Computed values

| Formula | Symmetry | Case | Method | Energy relative to the unstrained cell [meV/atom] | Mean in-plane stress, positive in tension [GPa] |
|---|---|---|---|---|---|
| Si6CSn2Ge3 | C2 | -1.6% biaxial strain in the (001) plane | PBEsol | 5.403 | -2.695 |